DFT results

Within r2SCAN ΔSCF on r2SCAN+rVV10 geometries, a C atom (in C6H18N3Sn; bonded to 3 H and N; one of 6 alike) of reacted Sn(NMe2)4 (split into C6H18N3Sn (on Ru) and C2H6N (on Ru)) on clean Ru(0001) (0.99 nm⁻² coverage) (remark: not checked against measurements; other products may be lower) is found to have a core-level C 1s binding-energy shift (relative to C bonded to 3 H and N in gaseous Sn(NMe2)4, after adding the adsorbate-free surface's work function) of -0.59 eV, an initial-state part of the C 1s shift (relative to C bonded to 3 H and N in gaseous Sn(NMe2)4, after adding the adsorbate-free surface's work function) of 1.72 eV and a final-state (screening) part of the C 1s shift (relative to C bonded to 3 H and N in gaseous Sn(NMe2)4, after adding the adsorbate-free surface's work function) of -2.31 eV.
Within HSE06 ΔSCF on r2SCAN+rVV10 geometries, a C atom (in a molecule with no bond to the surface; bonded to 3 H and C) of intact adsorbed acetic acid on (101)-oriented α-cristobalite SiO2 with a single-silanol surface concentration of 4.9 × 10¹⁴ cm⁻² (0.61 nm⁻² coverage) (remark: not checked against measurements) is found to have a core-level C 1s binding-energy shift (relative to C bonded to 3 H and C in gaseous AcOH) of -0.11 eV.
Within HSE06 ΔSCF on r2SCAN+rVV10 geometries, a C atom (bonded to H, N and C; one of 2 alike) of intact adsorbed pyridine on amorphous HfO2 with 6.7 OH groups/nm² (0.84 nm⁻² coverage) (remark: not checked against measurements; one small patch, and a learned potential made the glass) is found to have a core-level C 1s binding-energy shift (relative to C bonded to H, N and C in gaseous pyridine) of -0.79 eV.
Within PBEsol ΔSCF on r2SCAN+rVV10 geometries, a C atom (bonded to 3 H and C; 0.6 Å above the adsorbate-free surface's top heavy atom) of intact adsorbed acetylacetone (enol) on amorphous Al2O3 with 7.2 OH groups/nm² (0.90 nm⁻² coverage) (remark: not checked against measurements; one small patch, and a learned potential made the glass; the surface is metastable, as it has a lower form) is found to have a core-level C 1s binding-energy shift (relative to C bonded to 3 H and C in gaseous Hacac, 1.49 Å from its heavy neighbour) of -0.90 eV.
A C atom (in C3H9Si; bonded to 3 H and Si; one of 3 alike) of reacted SiMe3(OH) (split into C3H9Si (on Si) and OH (on Si)) on bare Si(100), with buckled dimers (p(2×2)) (coverage 0.85 per nm²) was studied in HSE06 ΔSCF on r2SCAN+rVV10 geometries (remark: not checked against measurements; other products may be lower), where its core-level C 1s binding-energy shift (relative to C bonded to 3 H and Si in gaseous SiMe3(OH)) equals -0.80 eV.